First-principles data

crystal & system & functional & remark & E_t − E_V (+1/-1, ML WS2) [eV] \\
\hline
oxygen-vacancy–nitrogen complex near the interface of amorphous-HfO2-capped monolayer WS2 & 1.1 angstroms inside the HfO2 (amorphous) from interface 1 & TASK & one site in one model; the same calculation in HSE06 missed its lab check & 1.59 \\